First-principles data

[hybrid DFT (HSE06)] AlV3NbTa (space group No. 160): mean atomic volume = 15 A^3/atom